- orthorhombic Fe2IrPd2Ni3 [Pmm2, #25]: DFT (PBE) volume 12.9 Å³/atom
- rhombohedral Pb2Zn5STe6 [R3m, #160]: SevenNet-0+D3(BJ) (machine-learned potential) volume 30.8 Å³/atom
- orthorhombic SnWO5 [Pmn2_1, #31]: RPBE energy of formation -1.59 eV/atom
- Nb2MoWS8, 2D sheet: GFN1-xTB (tight binding) density of states within about 0.2 eV of the Fermi level 0.740 states/eV per atom
- matlockite-type BaFCl: DFT (PBEsol) (remark: without LO-TO splitting) top optical phonon 283 cm-1
- cubic K3CoF6 [Fm-3m, #225], biaxial ε∥ = +1.5%, (001) plane: DFT (PBE) largest spin moment on one atom 3.210 μB
- rhombohedral GeTiO3 [R-3, #148], -3% (0001) biaxial strain, out-of-plane dimension fixed: DFT (PBEsol) hole mass (harmonic mean over directions) 0.535 m_e
- Hf2SnSiO8 [Immm]: DFT (PBE) volume 11.4 Å³/atom
- InGaSSe, 2D sheet, biaxially strained in plane by +1%: DFT (PBE) hole mass (harmonic mean over directions) 2.768 m_e, energy relative to the unstrained cell 1.209 meV/atom, mean in-plane stress, positive in tension 0.732 N/m
- CdCl2-type NiCl2 [R-3m, #166], -3% (0001) biaxial strain, out-of-plane dimension fixed: vdW-DF-C09 lowest optical phonon at the zone centre (negative if imaginary) 186.5 cm⁻¹
- GeSe, sheet, +6% uniaxial strain along a shortest lattice vector: DFT-LDA electron affinity 4.09 eV
- B2 NiAl [Pm-3m, #221], biaxial ε∥ = +1.6%, (111) plane: DFT (PBEsol) lowest optical phonon at the zone centre (negative if imaginary) 277.7 cm⁻¹
- monoclinic Ga3AlAs4 [Cm, #8], Cm ordering, 46% unlike pairs: GFN1-xTB (tight binding) energy relative to the Pm order -1.472 meV/atom
- orthorhombic CrGe2S3 [Immm, #71], uniaxial strain ∥ [001]: +2.4%, transverse dimensions constant: DFT (PBEsol) density of states within about 0.2 eV of the Fermi level 0.268 states/eV per atom, spin polarisation near the Fermi level 99.04 %, largest spin moment on one atom 3.505 μB, energy relative to the unstrained cell 3.627 meV/atom, uniaxial stress, positive in tension 2.849 GPa
- orthorhombic BaZrTe3 [Pnma, #62]: DFT (PBEsol) shear modulus (Hill average) 21.48 GPa, Young's modulus (Hill average) 54.27 GPa, Poisson's ratio (Hill average) 0.263, longitudinal speed of sound in a polycrystal 3.246 km/s, transverse speed of sound in a polycrystal 1.840 km/s, elastic Debye temperature 191.9 K
- rhombohedral InGa2AlO6 [R3, #146]: DFT (PBE) mean electron mass 0.24 m_e